| Formula | Symmetry | Case | Functional | Remark | Result | lab value |
|---|---|---|---|---|---|---|
| Y2ScAlO6 | R-3 | (11-20) surface, 5.5 Å film | N12 | - | computed E_gap 3.7 eV | - |
| 1T-TiS2 | - | - | HSE06+D3(BJ) | - | computed widest band gap in the vicinity of the Fermi level 0.584 eV; computed highest occupied to lowest unoccupied eigenvalue gap 0.584 eV | optical gap = 0.7 eV (C6, 298 K, Ti1+xS2, x near 0) |
| HfTa3C4 | I4/mmm | neutral Hf vacancy, 32-atom cell | HSEsol | - | electronic density of states near the Fermi level (within about 0.4 eV) 0.198 states/eV per atom | - |
| tin platinum oxide SnPtO4 | - | neutral oxygen-site vacancy (VO) (next to 1 Pt and 2 Sn) in a sheet, 36-atom cell | HSE06 | doubtful | electron affinity (EA) 4.9 eV | - |
| hafnium titanium tantalum silicide HfTiTa2Si2 | Fmm2 | - | AM05 | - | electronic density of states near the Fermi level (within about 0.4 eV) 0.541 states/eV per atom | - |
| RaNa2SiS4 | I-42m | - | PBEsol | - | V/N 25 Å^3/atom | - |
| lithium niobate-type MgTiO3 | - | - | LDA | - | computed widest band gap in the vicinity of the Fermi level 3.385 eV; computed highest occupied to lowest unoccupied eigenvalue gap 3.385 eV | MgTiO3 (R-3): band gap = 3.7 eV (298 K) |
| α-FeSi2 | - | antimony-for-silicon substitution (SbSi), 1 in 36 | LDA | - | electronic density of states near the Fermi level (within about 0.4 eV) 0.464 states/eV per atom | - |
| Ca2SnO4 | Pbam | H substituting for O (5-fold site), 1 in 32 | r2SCAN | - | energy of substitution 5.7 eV | - |
| cadmium zinc lead arsenide CdZnPb2As4 | I-4 | - | PET-OMAD-S (machine-learned potential) | - | G_VRH 20.29 GPa; Young's modulus E in the Hill approximation 53.34 GPa; elastic constant C11 65.17 GPa; elastic constant C12 38.57 GPa; elastic constant C13 39.35 GPa; elastic constant C33 67.02 GPa | - |
| TiNb2Ga4 | I4/mmm | V substituting for Ti, 1 in 4 | PET-OMat-S (machine-learned potential) | - | energy of substitution 1.3 eV | - |
| Al5Sb3Te3 | Pmm2 | neutral aluminum-site vacancy (VAl) (next to 4 Sb), 44-atom cell, from the pure elements | r2SCAN | doubtful | formation energy E_f 3.0 eV | - |
| Cu2HfSe3 | P21/m | - | HSE06+D3(BJ) | doubtful | orientationally averaged effective hole mass (harmonic average) 0.730 mₑ | - |
| Zr2VFe3 | R-3m | Ta substituting for Zr, 1 in 8 | r2SCAN | doubtful | unit-cell parameter a 5.065 Å; unit-cell parameter c 12.27 Å; average nearest-neighbor distance at the 16-coordinate dopant site 2.967 Å; ΔV_atom/V_atom -1.442 % | - |
| francium rubidium antimonide Fr2RbSb | P63/mmc | - | HISS | - | computed E_gap 0.4 eV | - |
| Y-Ir-Ni compound Y5Ir4Ni | P4/mmm | - | SevenNet-0 (machine-learned potential) | - | elastic constant C44 29.60 GPa; Hill-averaged Poisson ratio 0.388; longitudinal acoustic velocity (polycrystalline average) 3.788 km/s; shear sound speed (polycrystalline) 1.620 km/s; Debye temperature from elastic constants 200.1 K | - |